First-principles data

When GaAl5SbAs5 (Pmm2) (+4.5% [100]/[010] shear strain) is calculated with GFN1-xTB (tight binding), the elastic strain energy is 2.554 meV atom⁻¹ and the shear stress σ_s is 0.801 GPa.

We ran SevenNet-l3i5 (machine-learned potential) on W3MoO12 (Pmm2) (under biaxial strain of +1% in the (010) plane, other dimensions fixed) and found that its elastic strain energy is 3.032 meV atom⁻¹ and its mean in-plane stress (negative in compression) is 3.247 GPa.

When Ba2HgSbBi (Cmc21) (-1.5% (001) biaxial strain) is calculated with r²SCAN, the elastic strain energy is 3.114 meV atom⁻¹ and the mean in-plane stress (negative in compression) is -0.820 GPa.

We ran PET-OMAD-S (machine-learned potential) on Sc5SeS4 (Immm) (-1.5% uniaxial strain along [100]) and found that its elastic strain energy is 1.235 meV atom⁻¹ and its tension-positive uniaxial stress is -1.518 GPa.

When Ni2AgCu2Al5 (C2/m) (under biaxial strain of +2.4% in the (010) plane, other dimensions fixed) is calculated with r²SCAN (remark: doubtful), the elastic strain energy is 13.76 meV atom⁻¹.

When orthorhombic SrCuO2 ([010] axis strained uniaxially by +2%) is calculated with GGA-PBEsol (remark: doubtful), the elastic strain energy is 2.303 meV atom⁻¹ and the tension-positive uniaxial stress is 2.847 GPa.

We ran r²SCAN on NiAs-type aluminum arsenide (-2% (0001) biaxial strain) (remark: doubtful) and found that its elastic strain energy is 7.133 meV atom⁻¹.

We ran GGA-PBEsol on Ti4CoCu8Al3 (P4/mmm) (+1.6% (001) biaxial strain) (remark: doubtful) and found that its elastic strain energy is 1.729 meV atom⁻¹.

When TiMoCo6 (P-6m2) (-3% (0001) biaxial strain) is calculated with r²SCAN (remark: doubtful), the elastic strain energy is 38.69 meV atom⁻¹.

When MgRuCo2C (P4/mmm) (-1.5% (001) biaxial strain) is calculated with SevenNet-0 (machine-learned potential), the elastic strain energy is 5.561 meV atom⁻¹ and the mean in-plane stress (negative in compression) is -5.338 GPa.

We ran GGA-PBEsol on BaSbAs (P21/m) ([001] axis strained uniaxially by +0.5%) and found that its elastic strain energy is 0.101 meV atom⁻¹ and its tension-positive uniaxial stress is 0.229 GPa.

When V7Rh (I4/mmm) (under biaxial strain of -3% in the (001) plane, other dimensions fixed) is calculated with r²SCAN (remark: doubtful), the elastic strain energy is 39.32 meV atom⁻¹.

We ran r²SCAN+D3(BJ)-ATM on C22H18N4O6S2 (P21/c) (+0.5% uniaxial strain along [100]) and found that its elastic strain energy is 0.027 meV atom⁻¹ and its tension-positive uniaxial stress is 0.193 GPa.

When Sr2Ca4SeTe5 (C2/m) ([010] axis strained uniaxially by -1%) is calculated with PET-OMat-S (machine-learned potential), the elastic strain energy is 0.526 meV atom⁻¹ and the tension-positive uniaxial stress is -0.519 GPa.

When Cd2ZnSSe2 (Cmc21) (-2.4% uniaxial strain along [100]) is calculated with PET-OMat-S (machine-learned potential), the elastic strain energy is 2.620 meV atom⁻¹ and the tension-positive uniaxial stress is -1.326 GPa.

When Bi2TeO6 (Cmce) ([010] axis strained uniaxially by +2%) is calculated with MACE-MPA-0 (machine-learned potential), the elastic strain energy is 1.648 meV atom⁻¹ and the tension-positive uniaxial stress is 1.913 GPa.

When C14 TiCr2 (under biaxial strain of -2.25% in the (10-10) plane, other dimensions fixed) is calculated with CHGNet 0.3.0 (machine-learned potential), the elastic strain energy is 18.94 meV atom⁻¹ and the mean in-plane stress (negative in compression) is -10.84 GPa.

We ran PET-OMat-S+D3(BJ) (machine-learned potential) on 1T-PtS2 (P-3m1) (+2.25% shear strain between [1-100] and [0001]) (remark: doubtful: it relaxed to a cell whose proportions differ from the given one's by over 8%) and found that its elastic strain energy is 1.045 meV atom⁻¹ and its shear stress σ_s is 0.934 GPa.

When RuZn7 (Fm-3m) ([001] axis strained uniaxially by -1%) is calculated with GGA-PBEsol (remark: doubtful), the elastic strain energy is 0.610 meV atom⁻¹.

We ran r²SCAN on Ga3Al4P6As (R3m) (+1.2% (0001) biaxial strain) and found that its elastic strain energy is 3.546 meV atom⁻¹ and its mean in-plane stress (negative in compression) is 2.323 GPa.

We ran GGA-PBEsol on In7NAs6 (R3m) (-0.8% biaxial strain in the (0001) plane) and found that its elastic strain energy is 1.270 meV atom⁻¹ and its mean in-plane stress (negative in compression) is -0.830 GPa.

When C4H20Cl6Ir2O6 (P-1) (-3% uniaxial strain along [100]) is calculated with rVV10, the elastic strain energy is 0.868 meV atom⁻¹ and the tension-positive uniaxial stress is -0.824 GPa.

We ran rigid-ion Morse (force field) on tetragonal strontium titanate (I4/mcm) (-3% (001) biaxial strain) (remark: doubtful) and found that its elastic strain energy is 19.25 meV atom⁻¹ and its mean in-plane stress (negative in compression) is -8.965 GPa.

When Hg3ZnS2Se2 (P3m1) ([1-100] axis strained uniaxially by +0.5%) is calculated with Stillinger-Weber (force field), the elastic strain energy is 0.131 meV atom⁻¹ and the tension-positive uniaxial stress is 0.318 GPa.